{"formula": "tetragonal NbRh", "sg": "P4/mmm, #123", "xc": "MS2", "E_form [eV/atom]": -0.45}
{"formula": "trigonal LaAu2ZnGa2", "sg": "P-3m1, #164", "xc": "PBEsol", "E_form [eV/atom]": -0.54}
{"formula": "orthorhombic ordered Mg0.2Cd0.8S0.2Se0.8", "sg": "Imm2, #44", "xc": "SCAN+rVV10", "E_form [eV/atom]": -0.85}
{"formula": "Ga2BiAsO8", "sg": "Cmmm", "xc": "r²SCAN+D4", "E_form [eV/atom]": -1.53}
{"formula": "hexagonal SrPt3Ga2", "sg": "P6/mmm, #191", "xc": "PET-MAD-S 1.6 (machine-learned potential)", "E_form [eV/atom]": -0.94}
{"formula": "rhombohedral CdPb3S3Se", "sg": "R3m, #160", "xc": "SevenNet-0 (machine-learned potential)", "E_form [eV/atom]": -0.48}
{"formula": "monoclinic barium titanium trisulfide (BaTiS3)", "sg": "C2/m, #12", "xc": "PET-OMAD-S (machine-learned potential)", "E_form [eV/atom]": -1.74}
{"formula": "YCuSe2", "sg": "R-3m", "xc": "SCAN", "remark": "doubtful: it includes the strain energy of another functional's geometry", "E_form [eV/atom]": -1.28}
{"formula": "monoclinic ordered Sn0.5Ge0.5Se", "sg": "Cm, #8", "xc": "r2SCAN", "E_form [eV/atom]": -0.28}
{"formula": "monoclinic Ag2Tl", "sg": "Cm, #8", "xc": "WC", "remark": "doubtful: it includes the strain energy of another functional's geometry", "E_form [eV/atom]": 0.13}
{"formula": "orthorhombic Au4SnIn", "sg": "Cmmm, #65", "xc": "optB86b-vdW", "remark": "doubtful: it includes the strain energy of another functional's geometry", "E_form [eV/atom]": -0.12}
{"formula": "monoclinic ordered PbSe0.75Te0.25", "sg": "C2/m, #12", "xc": "r²SCAN+rVV10+SOC", "E_form [eV/atom]": -0.52}
{"formula": "half-Heusler ZrCoBi", "xc": "r2SCAN", "E_form [eV/atom]": -0.43}
{"formula": "hexagonal Hf2ZnC", "sg": "P63/mmc, #194", "xc": "HSE06", "E_form [eV/atom]": -0.61}
{"formula": "monoclinic K2CaSnO4", "sg": "P2/m, #10", "xc": "PBEsol", "E_form [eV/atom]": -2.01}
{"formula": "CsAlSbH", "sg": "R3m", "xc": "r2SCAN", "E_form [eV/atom]": -0.46}
{"formula": "hexagonal SrAg3Ga2", "sg": "P6/mmm, #191", "xc": "PET-OMAD-S (machine-learned potential)", "E_form [eV/atom]": -0.27}
{"formula": "tetragonal PtNiAl2", "sg": "I-4m2, #119", "xc": "mBEEF", "E_form [eV/atom]": -0.93}
{"formula": "monoclinic Cd3Al2GaSb3Te3", "sg": "Cm, #8", "xc": "rSCAN", "remark": "doubtful: it includes the strain energy of another functional's geometry", "E_form [eV/atom]": -0.38}
{"formula": "tetragonal TaNb2Au3", "sg": "P4/mmm, #123", "xc": "r2SCAN", "E_form [eV/atom]": -0.11}
{"formula": "rhombohedral ordered In0.5Al0.5TiSb2", "sg": "R3m, #160", "xc": "GAM", "E_form [eV/atom]": 0.32}
{"formula": "hexagonal ScCu2", "sg": "P6/mmm, #191", "xc": "optB88-vdW", "remark": "doubtful: it includes the strain energy of another functional's geometry", "E_form [eV/atom]": -0.26}
{"formula": "tetragonal NbRu5Al4", "sg": "P4/mmm, #123", "xc": "BEEF-vdW", "E_form [eV/atom]": -0.64}
{"formula": "orthorhombic TaTiC2", "sg": "Pmmn, #59", "xc": "LDA", "remark": "doubtful: it includes the strain energy of another functional's geometry", "E_form [eV/atom]": -0.84}